Simulation summary

crystal & symmetry & functional & remark & transverse elastic wave velocity in the polycrystal [km s⁻¹] & Debye temperature from elastic constants [K] \\
\hline
Rh$_{12}$ZrHfSc$_{2}$ & I4/mmm, #139 & PET-OMat-S (machine-learned potential) & - & 2.948 & 395.4 \\
Li4Hf3TiRh4Pb4 & P-43m & MACE-MPA-0+D3(BJ) (machine-learned potential) & - & 2.311 & 303.0 \\
triclinic RbCdSbBr₃Cl₃ & P1, triclinic & GGA-PBEsol & - & 1.117 & 114.7 \\
AuPtCu$_{7}$ & Imm2, #44 & EAM (force field) & - & 1.596 & 230.6 \\
Cs2Cu6S2TeSe & Cm & PET-OMAD-S (machine-learned potential) & - & 1.422 & 154.6 \\
TiTa$_{2}$Ba$_{3}$O$_{9}$ & P-3m1, #164 & SevenNet-0 (machine-learned potential) & - & 3.215 & 443.6 \\
Cd2ZnWO6 & P21/c & GGA-PBEsol & - & 2.560 & 381.0 \\
Cd$_{4}$BeTe$_{5}$ & Imm2, #44 & GGA-PBEsol & - & 1.706 & 180.5 \\
Sr$_{4}$Rb$_{3}$CsSb$_{4}$ & I4mm, #107 & PET-OMAD-S (machine-learned potential) & - & 1.315 & 123.5 \\
Pd4CoNi3Ge4 & I-42m & SevenNet-l3i5 (machine-learned potential) & - & 1.845 & 259.0 \\
Ti3Pd4In2 & P-3m1 & GGA-PBEsol & - & 1.682 & 225.0 \\
Fe2Ga3 & P-3m1 & GGA-PBEsol & - & 2.870 & 393.7 \\
ordered Al$_{0.5}$Ga$_{1.5}$Se$_{3}$ & Cm, #8 & PET-MAD-S 1.6 (machine-learned potential) & - & 2.072 & 225.5 \\
Cu$_{6}$Ni$_{3}$Co & C2, #5 & SevenNet-0 (machine-learned potential) & - & 2.234 & 333.4 \\
Al$_{12}$Sc$_{3}$ZrHf$_{4}$ & P1, #1 & PET-OMat-S (machine-learned potential) & - & 3.277 & 407.7 \\
Ga$_2$AlInP$_3$As & Cm, #8 & HSE & - & 3.343 & 393.1 \\
HfSc$_{3}$LuN$_{4}$ & Cm, #8 & PET-OMat-S (machine-learned potential) & - & 3.877 & 537.0 \\
AlPtNi & Pnma, #62 & PET-OMat-S (machine-learned potential) & - & 2.080 & 294.6 \\
Pb$_{6}$S$_{2}$Te$_{3}$Se & Cm, #8 & MACE-MPA-0 (machine-learned potential) & - & 1.590 & 166.2 \\
PdPt2Ni5 & Cmmm & MACE-MPA-0 (machine-learned potential) & - & 2.523 & 359.9 \\
Li4Sr4As3P & Pm & PET-OMAD-S (machine-learned potential) & - & 2.670 & 312.9 \\
MnNi4Si4Ge2 & C2 & MACE-MPA-0 (machine-learned potential) & - & 2.835 & 392.1 \\
In2AlGaP2As2 & P2 & HSE & - & 2.944 & 337.1 \\
Al$_{3}$Ni$_{3}$Ru$_{2}$Si$_{2}$ & Amm2, #38 & GGA-PBEsol & - & 3.686 & 535.9 \\
ordered Al$_{2}$Te$_{2.5}$S$_{0.5}$ & Cm, #8 & PET-OMat-S (machine-learned potential) & - & 1.858 & 189.4 \\
TaNbVGe2 & Pmc21 & PET-OMAD-S (machine-learned potential) & - & 2.879 & 384.0 \\
Ta7Nb5Cr4 & P-43m & PET-OMat-S (machine-learned potential) & - & 1.527 & 202.4 \\
Lu4S5O3 & Cm & GGA-PBEsol & - & 2.045 & 259.4 \\
Al$_{8}$Cd$_{2}$As$_{7}$PS$_{2}$ & Pm, #6 & PET-OMAD-S (machine-learned potential) & - & 2.901 & 339.4 \\
CsFr$_{3}$H$_{4}$O$_{4}$ & P1, #1 & GGA-PBEsol & - & 1.296 & 163.0 \\
Fe8GaSn5Ge2 & I4/mmm & MACE-MPA-0 (machine-learned potential) & - & 1.423 & 194.7 \\
Pt$_{2}$CoCr & P4/mmm, #123 & r²SCAN & doubtful: the cell isn't fully relaxed & 1.948 & 271.2 \\